| Formula | Symmetry | Case | Theory | Strain energy [meV atom⁻¹] | Average in-plane stress (σxx + σyy)/2 (tensile > 0) [GPa] |
|---|---|---|---|---|---|
| delafossite CuAlO2 | R-3m | -2.4% biaxial strain in the (0001) plane | PBE | 13.54 | -8.882 |